Simulation summary

compound; space group; method; result
FeCoNi2; #47; PET-OMat-S (machine-learned potential); "VRH shear modulus G 85.42 GPa; Hill Young's modulus E_H 222.6 GPa"
Zn2SSe; #160; HSE06@PBE; calculated VBM–CBM gap 2.60 eV
RbLuOS; #160; MACE-MPA-0 (machine-learned potential); formation energy from the elements -2.27 eV/atom
Ga3AlN2P2; #35; PET-OMat-S (machine-learned potential); θ_D from elastic constants 512.3 K